{"compound": "LaCoNiAs2", "space_group": "I-4m2", "method": "PBEsol+SOC", "electronic density of states near the Fermi level (within about 0.2 eV) [states/eV per atom]": 0.889, "largest local spin magnetic moment μ_spin [μB]": 0.474, "maximum on-site orbital magnetic moment (absolute value) [μB]": 0.060}
{"compound": "AgAl", "space_group": "P2/m", "method": "r2SCAN", "electronic density of states near the Fermi level (within about 0.2 eV) [states/eV per atom]": 0.320, "intraband plasma frequency ωp (isotropic average) [eV]": 7.118, "direction-averaged ρλ [10⁻¹⁶ Ω m²]": 10.24}